First-principles data

compound  symmetry  theory  remark  net moment [μB/atom]
Sr₂NbO₃N  No. 71  HSE  -  0.00
RbPt4Si4  I4/m  r²SCAN  -  0.00
PrB₆ (praseodymium boride)  No. 221  r²SCAN  4f moments left out  0.00
intermetallic La₂Lu₅Ru₂Rh₂  No. 139  r²SCAN  the magnetic order is undecided  0.00
intermetallic MoTc₃  No. 221  r²SCAN  -  0.00
ThPtSi (thorium platinum silicide)  No. 186  GGA-PBEsol  -  0.00
TaSiAs  No. 129  r²SCAN  -  0.00
NaBiSe₂ (sodium bismuth selenide)  No. 15  r²SCAN  -  0.00